Relaxed structures from a DFT study of Mn at the coincidence interface of Rh(111) with Ti(0001)

They can include metastable forms and reference structures, such as a clean host or a free molecule. Learned potentials proposed many of the starting structures, and made any amorphous part.

A periodic cell (MnRh95Ti52, net moment 2.5 μB), relaxed in r2SCAN with the first 29 atoms held:
148
Lattice="10.749 0 0 -5.3745 9.3089 0 -5.3745 3.103 22.1486" pbc="T T T"
Ti -4.969 7.659 18.939
Ti -3.785 2.795 19.011
Ti -0.864 3.446 18.991
Ti 2.001 4.011 18.991
Ti 4.849 4.749 19.002
Ti -2.893 5.594 19.023
Ti 0.08 6.21 18.991
Ti 2.954 6.893 19.023
Ti -1.983 8.308 19.002
Ti 0.976 9.065 19.011
Ti -7.024 9.92 19.002
Ti -4.219 10.489 19.023
Ti -1.349 11.116 19.011
Rh 0.406 4.556 21.026
Rh -6.277 6.887 21.047
Rh -3.647 6.912 21.047
Rh -4.983 9.177 21.047
Rh -2.258 4.454 21.055
Rh -4.87 4.568 21.092
Rh 3.139 4.638 21.051
Rh -1.033 6.882 21.051
Rh 1.65 6.914 21.055
Rh -7.695 9.118 21.092
Rh -2.342 9.29 21.092
Rh -6.264 11.456 21.051
Rh -3.549 11.609 21.055
Rh 0.303 9.237 21.178
Rh -8.971 11.435 21.178
Rh -0.864 11.614 21.178
Rh 1.775 0.653 1.218
Rh 4.453 0.664 1.194
Rh 7.127 0.701 1.195
Rh 9.817 0.719 1.221
Rh 0.417 3.006 1.193
Rh 3.091 2.981 1.19
Rh 5.758 2.998 1.195
Rh 8.446 3.018 1.192
Rh -0.946 5.321 1.193
Rh 1.742 5.345 1.193
Rh 4.397 5.319 1.22
Rh 7.087 5.323 1.218
Rh -2.252 7.633 1.221
Rh 0.426 7.671 1.192
Rh 3.101 7.697 1.218
Rh 5.779 7.661 1.26
Rh -0.938 2.244 3.394
Rh 1.749 2.225 3.396
Rh 4.431 2.221 3.389
Rh 7.118 2.238 3.388
Rh 3.079 4.55 3.393
Rh 5.763 4.543 3.383
Rh -2.287 4.558 3.396
Rh 0.404 4.557 3.395
Rh -3.624 6.876 3.404
Rh -0.927 6.876 3.394
Rh 1.751 6.887 3.396
Rh 4.428 6.887 3.404
Rh -4.964 9.217 3.404
Rh -2.262 9.204 3.383
Rh 0.415 9.211 3.388
Rh 3.088 9.232 3.384
Rh 0.419 1.456 5.58
Rh 3.104 1.458 5.579
Rh 5.778 1.454 5.58
Rh 8.469 1.45 5.577
Rh -0.937 3.772 5.587
Rh 1.753 3.789 5.586
Rh 4.437 3.788 5.577
Rh 7.119 3.768 5.579
Rh -2.289 6.095 5.579
Rh 0.395 6.11 5.586
Rh 3.082 6.121 5.58
Rh 5.774 6.106 5.573
Rh -3.622 8.434 5.573
Rh -0.945 8.435 5.577
Rh 1.738 8.446 5.578
Rh 4.434 8.442 5.574
Rh -3.624 5.289 7.747
Rh 4.408 5.357 7.747
Rh -2.29 7.622 7.746
Mn -4.971 7.66 7.713
Rh 3.053 7.681 7.748
Rh -6.28 10 7.747
Rh -3.591 10.011 7.747
Rh -2.26 2.992 7.783
Rh 0.427 3.014 7.78
Rh 3.093 3.032 7.783
Rh 5.766 3.01 7.779
Rh -0.943 5.309 7.78
Rh 1.731 5.348 7.78
Rh 0.381 7.648 7.782
Rh -0.938 9.973 7.778
Rh 1.757 9.997 7.779
Rh -3.706 6.822 9.931
Rh 4.415 6.985 9.934
Rh -4.878 9.179 9.93
Rh 5.687 4.557 10.025
Rh -2.238 9.133 10.024
Rh 3.134 9.294 10.025
Rh -0.842 2.2 10.067
Rh 1.841 2.233 10.073
Rh 4.456 2.205 10.069
Rh 7.089 2.225 10.07
Rh -2.328 4.476 10.075
Rh 0.404 4.558 10.088
Rh 3.069 4.658 10.066
Rh -1.016 6.816 10.066
Rh 1.697 6.964 10.073
Rh 0.413 9.243 10.069
Ti -2.139 2.216 12.098
Ti 0.737 2.899 12.129
Ti 3.707 3.518 12.097
Ti -4.046 4.353 12.122
Ti -1.191 5.095 12.13
Ti 1.676 5.665 12.128
Ti 4.589 6.316 12.106
Ti -3.209 7.293 12.104
Ti -0.343 7.927 12.099
Ti 2.462 8.507 12.122
Ti -5.53 9.36 12.105
Ti -2.566 10.109 12.123
Ti 0.41 10.759 12.177
Ti -4.966 7.656 14.347
Ti -3.735 2.669 14.429
Ti -0.861 3.369 14.384
Ti 2.069 4.046 14.382
Ti 4.939 4.743 14.408
Ti -2.91 5.538 14.378
Ti 0.019 6.246 14.383
Ti 2.919 6.936 14.378
Ti -2.022 8.383 14.408
Ti 0.846 9.085 14.429
Ti -7.07 9.844 14.408
Ti -4.16 10.496 14.378
Ti -1.261 11.218 14.429
Ti 0.794 2.862 16.736
Ti 3.721 3.57 16.741
Ti -4.129 4.368 16.712
Ti -1.255 5.063 16.737
Ti 1.676 5.739 16.736
Ti -6.199 6.439 16.69
Ti -3.299 7.202 16.69
Ti -0.399 7.919 16.741
Ti 2.511 8.575 16.711
Ti -5.409 9.333 16.69
Ti -2.54 10.031 16.711
Ti -7.481 11.484 16.741
Ti 0.405 10.761 16.768

A periodic cell (MnRh95Ti52, net moment 2.6 μB), relaxed in r2SCAN with the first 29 atoms held:
148
Lattice="10.749 0 0 -5.3745 9.3089 0 -5.3745 3.103 22.1486" pbc="T T T"
Ti -4.969 7.659 18.939
Ti -3.785 2.795 19.011
Ti -0.864 3.446 18.991
Ti 2.001 4.011 18.991
Ti 4.849 4.749 19.002
Ti -2.893 5.594 19.023
Ti 0.08 6.21 18.991
Ti 2.954 6.893 19.023
Ti -1.983 8.308 19.002
Ti 0.976 9.065 19.011
Ti -7.024 9.92 19.002
Ti -4.219 10.489 19.023
Ti -1.349 11.116 19.011
Rh 0.406 4.556 21.026
Rh -6.277 6.887 21.047
Rh -3.647 6.912 21.047
Rh -4.983 9.177 21.047
Rh -2.258 4.454 21.055
Rh -4.87 4.568 21.092
Rh 3.139 4.638 21.051
Rh -1.033 6.882 21.051
Rh 1.65 6.914 21.055
Rh -7.695 9.118 21.092
Rh -2.342 9.29 21.092
Rh -6.264 11.456 21.051
Rh -3.549 11.609 21.055
Rh 0.303 9.237 21.178
Rh -8.971 11.435 21.178
Rh -0.864 11.614 21.178
Rh 1.778 0.655 1.219
Rh 4.456 0.667 1.193
Rh 7.124 0.704 1.193
Rh 9.816 0.721 1.223
Rh 0.42 3.006 1.19
Rh 3.094 2.981 1.191
Rh 5.758 2.997 1.193
Rh 8.444 3.019 1.188
Rh -0.946 5.323 1.195
Rh 1.744 5.346 1.191
Rh 4.4 5.318 1.222
Rh 7.085 5.321 1.218
Rh -2.25 7.637 1.221
Rh 0.426 7.676 1.188
Rh 3.099 7.697 1.223
Rh 5.782 7.66 1.26
Rh -0.936 2.242 3.38
Rh 1.751 2.23 3.395
Rh 4.433 2.224 3.389
Rh 7.121 2.241 3.388
Rh -2.282 4.559 3.392
Rh 0.405 4.56 3.394
Rh 3.078 4.551 3.393
Rh 5.767 4.551 3.397
Rh -3.627 6.88 3.392
Rh -0.924 6.876 3.39
Rh 1.756 6.893 3.382
Rh 4.427 6.888 3.404
Rh -4.962 9.222 3.403
Rh -2.266 9.202 3.396
Rh 0.416 9.213 3.389
Rh 3.095 9.232 3.395
Rh 0.416 1.466 5.574
Rh 3.105 1.464 5.58
Rh 5.783 1.457 5.579
Rh 8.474 1.46 5.577
Rh -0.935 3.784 5.59
Rh 1.747 3.796 5.588
Rh 4.436 3.79 5.58
Rh 7.13 3.772 5.584
Rh -2.277 6.094 5.575
Rh 0.394 6.108 5.584
Rh 3.077 6.123 5.575
Rh 5.778 6.108 5.565
Rh -3.617 8.434 5.565
Rh -0.938 8.429 5.579
Rh 1.738 8.443 5.578
Rh 4.432 8.448 5.572
Rh -3.633 5.297 7.744
Rh -2.289 7.631 7.744
Rh -4.966 7.661 7.712
Rh 3.059 7.684 7.75
Rh -3.589 10.006 7.749
Rh -2.265 2.998 7.781
Rh 0.431 3.017 7.774
Rh 3.093 3.035 7.782
Rh 5.772 3.009 7.781
Mn -0.943 5.311 7.805
Rh 1.734 5.343 7.776
Rh 4.411 5.362 7.754
Rh 0.383 7.65 7.774
Rh -6.275 10.007 7.751
Rh -0.932 9.975 7.778
Rh 1.756 9.998 7.78
Rh -3.686 6.819 9.927
Rh 4.411 6.99 9.949
Rh -4.866 9.193 9.938
Rh 5.685 4.555 10.034
Rh -2.217 9.135 10.026
Rh 3.13 9.306 10.024
Rh -0.844 2.211 10.064
Rh 1.844 2.232 10.07
Rh 4.461 2.205 10.064
Rh 7.087 2.229 10.077
Rh -2.344 4.483 10.08
Rh 0.409 4.554 10.108
Rh 3.073 4.659 10.066
Rh -1.003 6.814 10.062
Rh 1.697 6.958 10.064
Rh 0.423 9.242 10.074
Ti -2.142 2.197 12.103
Ti 0.732 2.891 12.133
Ti 3.702 3.509 12.094
Ti -4.048 4.33 12.128
Ti -1.19 5.088 12.124
Ti 1.677 5.661 12.137
Ti 4.59 6.303 12.115
Ti -3.23 7.287 12.11
Ti -0.36 7.921 12.101
Ti 2.454 8.491 12.115
Ti -5.541 9.339 12.108
Ti -2.585 10.102 12.115
Ti 0.402 10.742 12.18
Ti -3.739 2.658 14.433
Ti -0.866 3.364 14.385
Ti 2.067 4.039 14.384
Ti 4.937 4.732 14.408
Ti -2.911 5.528 14.379
Ti 0.011 6.238 14.384
Ti 2.917 6.931 14.381
Ti -4.97 7.65 14.354
Ti -2.026 8.38 14.406
Ti 0.846 9.072 14.429
Ti -7.076 9.832 14.408
Ti -4.166 10.49 14.378
Ti -1.269 11.209 14.425
Ti 0.793 2.859 16.737
Ti 3.721 3.565 16.741
Ti -4.13 4.366 16.713
Ti -1.257 5.059 16.738
Ti 1.673 5.736 16.737
Ti -6.203 6.433 16.692
Ti -3.297 7.197 16.69
Ti -0.401 7.916 16.742
Ti 2.511 8.572 16.713
Ti -5.412 9.331 16.691
Ti -2.543 10.027 16.71
Ti -7.482 11.479 16.742
Ti 0.401 10.757 16.769

A periodic cell (MnRh95Ti52, net moment 2.6 μB), relaxed in r2SCAN with the first 29 atoms held:
148
Lattice="10.749 0 0 -5.3745 9.3089 0 -5.3745 3.103 22.1486" pbc="T T T"
Ti -4.969 7.659 18.939
Ti -3.785 2.795 19.011
Ti -0.864 3.446 18.991
Ti 2.001 4.011 18.991
Ti 4.849 4.749 19.002
Ti -2.893 5.594 19.023
Ti 0.08 6.21 18.991
Ti 2.954 6.893 19.023
Ti -1.983 8.308 19.002
Ti 0.976 9.065 19.011
Ti -7.024 9.92 19.002
Ti -4.219 10.489 19.023
Ti -1.349 11.116 19.011
Rh 0.406 4.556 21.026
Rh -6.277 6.887 21.047
Rh -3.647 6.912 21.047
Rh -4.983 9.177 21.047
Rh -2.258 4.454 21.055
Rh -4.87 4.568 21.092
Rh 3.139 4.638 21.051
Rh -1.033 6.882 21.051
Rh 1.65 6.914 21.055
Rh -7.695 9.118 21.092
Rh -2.342 9.29 21.092
Rh -6.264 11.456 21.051
Rh -3.549 11.609 21.055
Rh 0.303 9.237 21.178
Rh -8.971 11.435 21.178
Rh -0.864 11.614 21.178
Rh 1.776 0.65 1.222
Rh 4.454 0.665 1.191
Rh 7.122 0.702 1.191
Rh 9.813 0.716 1.226
Rh 0.416 3.008 1.195
Rh 3.093 2.981 1.19
Rh 5.756 2.996 1.193
Rh 8.441 3.017 1.191
Rh -0.949 5.321 1.19
Rh 1.742 5.346 1.19
Rh 4.398 5.318 1.222
Rh 7.084 5.321 1.22
Rh -2.254 7.633 1.221
Rh 0.424 7.673 1.194
Rh 3.1 7.697 1.218
Rh 5.777 7.659 1.258
Rh -0.939 2.245 3.391
Rh 1.749 2.225 3.394
Rh 4.431 2.22 3.389
Rh 7.116 2.236 3.388
Rh 3.075 4.55 3.393
Rh 5.762 4.549 3.395
Rh -2.287 4.557 3.395
Rh 0.403 4.55 3.381
Rh -3.623 6.874 3.405
Rh -0.926 6.875 3.391
Rh 1.746 6.887 3.393
Rh 4.422 6.885 3.406
Rh -4.965 9.217 3.405
Rh -2.276 9.203 3.384
Rh 0.411 9.21 3.386
Rh 3.096 9.232 3.384
Rh 5.776 1.448 5.58
Rh 0.418 1.461 5.58
Rh 3.102 1.457 5.578
Rh 8.468 1.451 5.574
Rh -0.933 3.775 5.581
Rh 1.745 3.791 5.581
Rh 4.428 3.783 5.58
Rh 7.121 3.765 5.581
Rh -2.28 6.094 5.581
Rh 0.392 6.113 5.587
Rh 3.068 6.122 5.582
Rh 5.77 6.102 5.569
Rh -3.615 8.435 5.566
Rh -0.937 8.43 5.58
Rh 1.729 8.442 5.579
Rh 4.425 8.447 5.566
Rh -2.301 7.617 7.749
Rh -4.977 7.659 7.714
Rh 3.056 7.683 7.747
Rh -6.286 9.996 7.749
Rh -3.588 9.996 7.746
Rh -2.264 2.994 7.781
Rh 0.421 3.021 7.777
Rh 3.085 3.031 7.783
Rh 5.761 3.005 7.778
Rh -3.634 5.295 7.75
Rh -0.951 5.306 7.777
Rh 1.726 5.349 7.775
Rh 4.401 5.361 7.753
Mn 0.374 7.661 7.81
Rh -0.934 9.979 7.777
Rh 1.756 10.009 7.773
Rh -3.71 6.808 9.948
Rh 4.396 6.986 9.95
Rh -4.876 9.185 9.931
Rh 5.678 4.546 10.022
Rh -2.223 9.126 10.024
Rh 3.114 9.293 10.023
Rh -0.848 2.197 10.059
Rh 1.838 2.225 10.06
Rh 4.454 2.204 10.07
Rh 7.084 2.229 10.072
Rh -2.334 4.474 10.072
Rh 0.399 4.561 10.089
Rh 3.063 4.656 10.067
Rh -1.028 6.804 10.079
Rh 1.683 6.961 10.082
Rh 0.416 9.249 10.084
Ti -2.135 2.213 12.097
Ti 0.738 2.9 12.121
Ti 3.712 3.517 12.095
Ti -4.036 4.357 12.117
Ti -1.186 5.093 12.135
Ti 1.686 5.665 12.133
Ti 4.605 6.314 12.11
Ti -3.209 7.298 12.112
Ti -0.332 7.922 12.099
Ti 2.47 8.506 12.133
Ti -5.532 9.351 12.104
Ti -2.568 10.11 12.115
Ti 0.411 10.756 12.179
Ti -3.73 2.669 14.428
Ti -0.855 3.367 14.383
Ti 2.072 4.044 14.383
Ti 4.946 4.74 14.407
Ti -2.906 5.537 14.38
Ti 0.023 6.246 14.386
Ti 2.924 6.931 14.383
Ti -4.965 7.658 14.351
Ti -2.017 8.386 14.409
Ti 0.849 9.086 14.434
Ti -7.064 9.844 14.41
Ti -4.156 10.497 14.374
Ti -1.259 11.217 14.429
Ti 0.797 2.86 16.736
Ti 3.723 3.571 16.741
Ti -4.128 4.367 16.714
Ti -1.253 5.062 16.738
Ti 1.677 5.738 16.738
Ti -6.198 6.436 16.691
Ti -3.294 7.201 16.691
Ti -0.398 7.92 16.742
Ti 2.515 8.574 16.712
Ti -5.407 9.335 16.69
Ti -2.54 10.03 16.711
Ti -7.48 11.483 16.741
Ti 0.407 10.761 16.769

A periodic cell (MnRh95Ti52, net moment 2.6 μB), relaxed in r2SCAN with the first 29 atoms held:
148
Lattice="10.749 0 0 -5.3745 9.3089 0 -5.3745 3.103 22.1486" pbc="T T T"
Ti -4.969 7.659 18.939
Ti -3.785 2.795 19.011
Ti -0.864 3.446 18.991
Ti 2.001 4.011 18.991
Ti 4.849 4.749 19.002
Ti -2.893 5.594 19.023
Ti 0.08 6.21 18.991
Ti 2.954 6.893 19.023
Ti -1.983 8.308 19.002
Ti 0.976 9.065 19.011
Ti -7.024 9.92 19.002
Ti -4.219 10.489 19.023
Ti -1.349 11.116 19.011
Rh 0.406 4.556 21.026
Rh -6.277 6.887 21.047
Rh -3.647 6.912 21.047
Rh -4.983 9.177 21.047
Rh -2.258 4.454 21.055
Rh -4.87 4.568 21.092
Rh 3.139 4.638 21.051
Rh -1.033 6.882 21.051
Rh 1.65 6.914 21.055
Rh -7.695 9.118 21.092
Rh -2.342 9.29 21.092
Rh -6.264 11.456 21.051
Rh -3.549 11.609 21.055
Rh 0.303 9.237 21.178
Rh -8.971 11.435 21.178
Rh -0.864 11.614 21.178
Rh 1.779 0.654 1.222
Rh 4.458 0.665 1.191
Rh 7.128 0.701 1.194
Rh 9.82 0.718 1.221
Rh 0.422 3.007 1.19
Rh 3.095 2.982 1.188
Rh 5.761 2.995 1.194
Rh 8.451 3.017 1.195
Rh -0.942 5.324 1.193
Rh 1.745 5.347 1.193
Rh 4.4 5.321 1.222
Rh 7.089 5.326 1.222
Rh -2.248 7.637 1.222
Rh 0.429 7.674 1.191
Rh 3.103 7.699 1.22
Rh 5.781 7.662 1.257
Rh 1.756 2.227 3.393
Rh 4.442 2.227 3.375
Rh 7.123 2.239 3.389
Rh -0.939 2.251 3.381
Rh 3.082 4.55 3.393
Rh -2.281 4.559 3.394
Rh 0.41 4.558 3.395
Rh 5.768 4.551 3.395
Rh -3.618 6.87 3.392
Rh -0.922 6.879 3.394
Rh 1.754 6.889 3.395
Rh 4.431 6.889 3.405
Rh -4.957 9.221 3.402
Rh -2.265 9.205 3.396
Rh 0.417 9.214 3.39
Rh 3.099 9.23 3.397
Rh 0.426 1.462 5.577
Rh 3.104 1.461 5.585
Rh 5.78 1.458 5.577
Rh 8.479 1.458 5.577
Rh -0.931 3.773 5.582
Rh 1.757 3.785 5.587
Rh 4.439 3.783 5.576
Rh 7.127 3.767 5.583
Rh -2.281 6.096 5.574
Rh 0.399 6.109 5.586
Rh 3.085 6.12 5.578
Rh 5.783 6.107 5.566
Rh -3.612 8.443 5.571
Rh -0.939 8.44 5.582
Rh 1.741 8.449 5.583
Rh 4.444 8.45 5.572
Rh -3.625 5.3 7.745
Rh -4.963 7.658 7.711
Rh -2.249 2.995 7.779
Rh 0.434 3.023 7.777
Rh 3.1 3.046 7.778
Rh 5.768 3.007 7.778
Rh -0.931 5.31 7.78
Rh 1.74 5.347 7.779
Rh 4.418 5.365 7.751
Rh -2.278 7.622 7.751
Rh 0.392 7.651 7.781
Rh 3.075 7.688 7.751
Rh -6.263 9.997 7.751
Mn -3.571 10.007 7.767
Rh -0.925 9.976 7.779
Rh 1.768 10.003 7.78
Rh -3.676 6.825 9.931
Rh -4.827 9.206 9.95
Rh 5.695 4.557 10.023
Rh 4.427 7.001 9.952
Rh -2.186 9.124 10.042
Rh 3.145 9.307 10.033
Rh -0.825 2.2 10.061
Rh 1.852 2.244 10.073
Rh 4.462 2.203 10.071
Rh 7.096 2.227 10.066
Rh -2.32 4.479 10.063
Rh 0.417 4.557 10.098
Rh 3.084 4.67 10.064
Rh -0.996 6.811 10.066
Rh 1.717 6.966 10.063
Rh 0.443 9.243 10.071
Ti -2.148 2.207 12.094
Ti 0.718 2.892 12.134
Ti 3.691 3.511 12.096
Ti -4.053 4.342 12.117
Ti -1.204 5.091 12.13
Ti 1.658 5.661 12.127
Ti 4.573 6.301 12.111
Ti -3.238 7.286 12.116
Ti -0.363 7.929 12.101
Ti 2.448 8.496 12.118
Ti -5.559 9.332 12.104
Ti -2.612 10.104 12.111
Ti 0.392 10.753 12.177
Ti -3.749 2.664 14.427
Ti -0.878 3.366 14.386
Ti 2.056 4.042 14.38
Ti 4.931 4.734 14.406
Ti -2.925 5.528 14.381
Ti 0.002 6.242 14.384
Ti 2.903 6.928 14.378
Ti -4.986 7.655 14.351
Ti -2.033 8.384 14.406
Ti 0.835 9.077 14.429
Ti -7.087 9.837 14.409
Ti -4.179 10.489 14.375
Ti -1.281 11.21 14.426
Ti 0.789 2.858 16.736
Ti 3.715 3.567 16.74
Ti -4.136 4.365 16.712
Ti -1.262 5.061 16.738
Ti 1.667 5.736 16.737
Ti -6.208 6.434 16.689
Ti -3.304 7.199 16.689
Ti -0.407 7.918 16.741
Ti 2.505 8.572 16.712
Ti -5.418 9.334 16.693
Ti -2.549 10.027 16.711
Ti -7.489 11.48 16.742
Ti 0.397 10.758 16.767

A periodic cell (MnRh95Ti52, net moment 2.5 μB), relaxed in r2SCAN with the first 29 atoms held:
148
Lattice="10.749 0 0 -5.3745 9.3089 0 -5.3745 3.103 22.1486" pbc="T T T"
Ti -4.969 7.659 18.939
Ti -3.785 2.795 19.011
Ti -0.864 3.446 18.991
Ti 2.001 4.011 18.991
Ti 4.849 4.749 19.002
Ti -2.893 5.594 19.023
Ti 0.08 6.21 18.991
Ti 2.954 6.893 19.023
Ti -1.983 8.308 19.002
Ti 0.976 9.065 19.011
Ti -7.024 9.92 19.002
Ti -4.219 10.489 19.023
Ti -1.349 11.116 19.011
Rh 0.406 4.556 21.026
Rh -6.277 6.887 21.047
Rh -3.647 6.912 21.047
Rh -4.983 9.177 21.047
Rh -2.258 4.454 21.055
Rh -4.87 4.568 21.092
Rh 3.139 4.638 21.051
Rh -1.033 6.882 21.051
Rh 1.65 6.914 21.055
Rh -7.695 9.118 21.092
Rh -2.342 9.29 21.092
Rh -6.264 11.456 21.051
Rh -3.549 11.609 21.055
Rh 0.303 9.237 21.178
Rh -8.971 11.435 21.178
Rh -0.864 11.614 21.178
Rh 1.773 0.653 1.217
Rh 4.45 0.665 1.191
Rh 7.119 0.699 1.196
Rh 9.814 0.715 1.225
Rh 0.416 3.005 1.192
Rh 3.089 2.981 1.19
Rh 5.753 2.995 1.192
Rh 8.44 3.019 1.192
Rh -0.949 5.321 1.191
Rh 1.74 5.345 1.193
Rh 4.395 5.318 1.222
Rh 7.08 5.322 1.218
Rh -2.256 7.634 1.226
Rh 0.422 7.671 1.19
Rh 3.097 7.696 1.221
Rh 5.776 7.659 1.257
Rh -0.944 2.246 3.392
Rh 1.745 2.225 3.394
Rh 4.426 2.22 3.388
Rh 7.112 2.237 3.388
Rh -2.292 4.549 3.381
Rh 3.073 4.548 3.392
Rh 5.76 4.55 3.397
Rh 0.398 4.557 3.396
Rh -3.626 6.874 3.404
Rh -0.934 6.875 3.393
Rh 1.741 6.886 3.396
Rh 4.422 6.884 3.406
Rh -4.975 9.222 3.392
Rh -2.274 9.199 3.393
Rh 0.412 9.213 3.377
Rh 3.087 9.227 3.397
Rh 0.411 1.457 5.573
Rh 3.097 1.455 5.58
Rh 5.771 1.45 5.575
Rh 8.462 1.454 5.58
Rh -0.945 3.776 5.583
Rh 1.743 3.788 5.585
Rh 4.428 3.782 5.579
Rh 7.119 3.769 5.581
Rh -2.292 6.099 5.586
Rh 0.382 6.111 5.59
Rh 3.071 6.119 5.579
Rh 5.772 6.101 5.574
Rh -3.623 8.431 5.567
Rh -0.953 8.431 5.58
Rh 1.724 8.445 5.578
Rh 4.429 8.445 5.565
Rh -4.979 7.651 7.715
Rh 3.05 7.685 7.745
Rh -6.284 9.994 7.746
Rh -3.601 10.003 7.744
Rh -2.269 2.997 7.78
Rh 0.417 3.015 7.778
Rh 3.084 3.027 7.781
Rh 5.76 3.004 7.781
Rh -3.642 5.289 7.755
Rh -0.945 5.308 7.78
Rh 1.718 5.347 7.78
Rh 4.403 5.356 7.753
Mn -2.303 7.627 7.77
Rh 0.371 7.645 7.779
Rh -0.943 9.982 7.772
Rh 1.74 9.995 7.778
Rh 4.38 6.979 9.944
Rh -4.889 9.175 9.925
Rh 5.663 4.53 10.035
Rh -3.732 6.792 9.969
Rh -2.255 9.113 10.02
Rh 3.115 9.301 10.019
Rh -0.847 2.195 10.056
Rh 1.831 2.216 10.065
Rh 4.44 2.192 10.075
Rh 7.073 2.221 10.069
Rh -2.334 4.475 10.072
Rh 0.399 4.552 10.097
Rh 3.058 4.645 10.057
Rh -1.034 6.807 10.083
Rh 1.685 6.958 10.068
Rh 0.39 9.232 10.069
Ti -2.122 2.218 12.093
Ti 0.758 2.902 12.128
Ti 3.73 3.526 12.101
Ti -4.014 4.369 12.114
Ti -1.168 5.095 12.137
Ti 1.7 5.667 12.126
Ti 4.633 6.325 12.105
Ti -3.168 7.309 12.112
Ti -0.316 7.931 12.11
Ti 2.487 8.5 12.114
Ti -5.502 9.364 12.107
Ti -2.528 10.123 12.115
Ti 0.438 10.77 12.179
Ti -3.712 2.682 14.429
Ti -0.84 3.368 14.385
Ti 2.086 4.053 14.384
Ti 4.964 4.748 14.406
Ti -2.887 5.545 14.382
Ti 0.04 6.25 14.384
Ti 2.939 6.939 14.375
Ti -4.948 7.66 14.353
Ti -2.002 8.4 14.409
Ti 0.873 9.093 14.431
Ti -7.053 9.849 14.404
Ti -4.132 10.502 14.376
Ti -1.24 11.221 14.43
Ti 0.804 2.864 16.737
Ti 3.731 3.573 16.741
Ti -4.121 4.372 16.712
Ti -1.246 5.063 16.737
Ti 1.685 5.743 16.737
Ti -6.192 6.439 16.689
Ti -3.288 7.205 16.691
Ti -0.391 7.924 16.742
Ti 2.524 8.576 16.71
Ti -5.401 9.338 16.688
Ti -2.532 10.034 16.714
Ti -7.472 11.483 16.741
Ti 0.414 10.764 16.769
